Simulation summary

Ru(0001), with a full layer of H in fcc hollows, reaction Ru(EtCp)2 → C14H17Ru* + H* (by C-H scission; Ru(EtCp)2 = bis(ethylcyclopentadienyl)ruthenium), 1.01 nm² cell, gas at 10 Pa
functional: transition-state theory on r2SCAN+rVV10
remark: this method missed its lab check on sticking probabilities; another reaction may be faster
Arrhenius activation energy of the surface reaction starting from the adsorbed state at 250 °C: 1.57 eV
log10 A (s⁻¹), reaction from the adsorbed state, 250 °C: 12.1
log10 of the surface reaction rate constant relative to the adsorbed state, k in s⁻¹, T = 250 °C: -3.0
log10 of the backward rate constant (s⁻¹) at 250 °C: 12.6
log10 γ (γ = reaction probability per collision) at 250 °C: -11.7